Calculated properties

[evGW0@r2SCAN] Cs3H2F (Cmcm): theoretical electronic band gap = 5.37 eV
[HSE06] Ba5Mg (Cmmm): formation energy from the elements = 0.04 eV atom⁻¹
[HSE06] NbCr3Al2C2 (P3m1), ε_biax = -2% in the (0001) plane: theoretical electronic band gap = 0.00 eV
[PBEsol] Na2ReF6 (P-3m1): formation energy from the elements = -2.33 eV atom⁻¹
[rVV10] L21 MnCo2Ge, ε_biax = +2% in the (111) plane: density of states N(E) averaged over approximately E_F ± 0.2 eV = 0.330 states/eV per atom, average Fermi velocity = 4.934 10⁵ m/s, spin polarization around the Fermi energy = 98.54 %, largest atomic spin magnetic moment = 2.977 μ_B [observed: unstrained MnCo2Ge (L21, Fm-3m): ordered moment = 3.6 μB (for Mn)]
[PET-MAD-S 1.6+D3(BJ) (machine-learned potential)] AgInTeS (I212121), -1% strain applied along the [100] axis: mean atomic volume = 28.2 Å³/atom
[optB86b-vdW] Ti4Ru2NiAl9 (P4mm): theoretical electronic band gap = 0.00 eV
[HSE06] Ta6WPd (I4/mmm): lowest zone-center optical phonon frequency (negative if imaginary) = 115.6 cm⁻¹